DFT results

| compound | space group | theory | plasma frequency [eV] | rms Fermi velocity [×10⁵ m/s] | resistivity times mean free path [×10⁻¹⁶ Ω m²] | lowest plasma frequency [eV] | highest plasma frequency [eV] | resistivity times mean free path along best axis [×10⁻¹⁶ Ω m²] |
|---|---|---|---|---|---|---|---|---|
| LaCu5Au7 | Imm2 | r2SCAN meta-GGA | 4.54 | 6.84 | 17.2 | 3.84 | 4.96 | 15.3 |
| CaMgPd2Ge2 | P-3m1 | r2SCAN meta-GGA | 5.58 | 7.16 | 12.1 | 2.88 | 6.53 | 9.21 |
| Ta2TeS3 | Imm2 | r2SCAN+rVV10 | 2.34 | 2.67 | 25.2 | 0.63 | 3.04 | 14.3 |
| LaMg3Zn3 | P63/m | r2SCAN meta-GGA | 3.48 | 4.18 | 19.2 | 3.32 | 3.77 | 15.5 |